{"formula": "La2Y3Ru2", "sg": "C2/m", "xc": "DFT (r2SCAN)", "single-crystal elastic constant C11 [GPa]": 66.6, "single-crystal elastic constant C12 [GPa]": 33.4, "single-crystal elastic constant C13 [GPa]": 22.2, "single-crystal elastic constant C22 [GPa]": 103, "single-crystal elastic constant C23 [GPa]": 34.9, "single-crystal elastic constant C33 [GPa]": 82.3}
{"formula": "ScTaFeRu", "sg": "P4mm", "xc": "DFT (r2SCAN)", "single-crystal elastic constant C11 [GPa]": 363, "single-crystal elastic constant C12 [GPa]": 101, "single-crystal elastic constant C13 [GPa]": 83.5, "single-crystal elastic constant C33 [GPa]": 315, "single-crystal elastic constant C44 [GPa]": 75.9, "single-crystal elastic constant C66 [GPa]": 83.7}
{"formula": "HfNb3Mn8", "sg": "Cm", "xc": "DFT (r2SCAN)", "single-crystal elastic constant C46 [GPa]": 0.5}
{"formula": "YSbO4", "sg": "P21/c", "xc": "DFT (r2SCAN)", "remark": "elastically unstable", "single-crystal elastic constant C44 [GPa]": 104, "single-crystal elastic constant C55 [GPa]": 70.7, "single-crystal elastic constant C66 [GPa]": -12.7, "single-crystal elastic constant C15 [GPa]": 19.3, "single-crystal elastic constant C25 [GPa]": 21.9, "single-crystal elastic constant C35 [GPa]": 0.9}
{"formula": "Cu", "sg": "R-3m", "xc": "DFT (r2SCAN)", "single-crystal elastic constant C11 [GPa]": 251, "single-crystal elastic constant C12 [GPa]": 140, "single-crystal elastic constant C13 [GPa]": 101, "single-crystal elastic constant C33 [GPa]": 288, "single-crystal elastic constant C44 [GPa]": 46.6, "single-crystal elastic constant C14 [GPa]": 8.6}
{"formula": "La8RhIn2", "sg": "C2/m", "xc": "DFT (r2SCAN)", "single-crystal elastic constant C44 [GPa]": 8.4, "single-crystal elastic constant C55 [GPa]": 17.9, "single-crystal elastic constant C66 [GPa]": 17.0, "single-crystal elastic constant C15 [GPa]": -5.0, "single-crystal elastic constant C25 [GPa]": 7.7, "single-crystal elastic constant C35 [GPa]": 2.3}
{"formula": "C12H11ClO", "sg": "Cc", "xc": "r²SCAN+rVV10", "single-crystal elastic constant C11 [GPa]": 24.6, "single-crystal elastic constant C12 [GPa]": 7.2, "single-crystal elastic constant C13 [GPa]": 9.4, "single-crystal elastic constant C22 [GPa]": 35.7, "single-crystal elastic constant C23 [GPa]": 5.1, "single-crystal elastic constant C33 [GPa]": 18.1}
{"formula": "La4RhAg", "sg": "F-43m", "xc": "DFT (r2SCAN)", "remark": "elastically unstable", "single-crystal elastic constant C11 [GPa]": 45.8, "single-crystal elastic constant C12 [GPa]": 49.0, "single-crystal elastic constant C44 [GPa]": 11.2}
{"formula": "Sr2Sc2Sb2S", "sg": "I4/mmm", "xc": "r²SCAN+rVV10", "single-crystal elastic constant C11 [GPa]": 125, "single-crystal elastic constant C12 [GPa]": 28.2, "single-crystal elastic constant C13 [GPa]": 20.0, "single-crystal elastic constant C33 [GPa]": 103, "single-crystal elastic constant C44 [GPa]": 19.9, "single-crystal elastic constant C66 [GPa]": 17.5}
{"formula": "WH", "sg": "P63/mmc", "xc": "DFT (r2SCAN)", "single-crystal elastic constant C11 [GPa]": 507, "single-crystal elastic constant C12 [GPa]": 231, "single-crystal elastic constant C13 [GPa]": 198, "single-crystal elastic constant C33 [GPa]": 575, "single-crystal elastic constant C44 [GPa]": 208}
{"formula": "CaGeF4", "sg": "Amm2", "xc": "DFT (r2SCAN)", "single-crystal elastic constant C11 [GPa]": 141, "single-crystal elastic constant C12 [GPa]": 47.5, "single-crystal elastic constant C13 [GPa]": 41.7, "single-crystal elastic constant C22 [GPa]": 113, "single-crystal elastic constant C23 [GPa]": 40.2, "single-crystal elastic constant C33 [GPa]": 95.5}
{"formula": "Ca2CdTeO6", "sg": "P21/c", "xc": "DFT (r2SCAN)", "single-crystal elastic constant C46 [GPa]": -1.6}
{"formula": "Ta3Nb3B4", "sg": "Amm2", "xc": "DFT (r2SCAN)", "single-crystal elastic constant C44 [GPa]": 213, "single-crystal elastic constant C55 [GPa]": 199, "single-crystal elastic constant C66 [GPa]": 198}
{"formula": "TaCrP4", "sg": "Cm", "xc": "DFT (r2SCAN)", "single-crystal elastic constant C46 [GPa]": 16.5}
{"formula": "NaMo2O2(PO4)(P2O7)", "sg": "P21/c", "xc": "r²SCAN+U", "single-crystal elastic constant C44 [GPa]": 41.6, "single-crystal elastic constant C55 [GPa]": 31.4, "single-crystal elastic constant C66 [GPa]": 24.2, "single-crystal elastic constant C15 [GPa]": 14.9, "single-crystal elastic constant C25 [GPa]": 4.0, "single-crystal elastic constant C35 [GPa]": 6.8}
{"formula": "Sr3InAlO6", "sg": "R-3c", "xc": "DFT (r2SCAN)", "single-crystal elastic constant C11 [GPa]": 215, "single-crystal elastic constant C12 [GPa]": 77.7, "single-crystal elastic constant C13 [GPa]": 52.2, "single-crystal elastic constant C33 [GPa]": 328, "single-crystal elastic constant C44 [GPa]": 58.1, "single-crystal elastic constant C14 [GPa]": 5.5}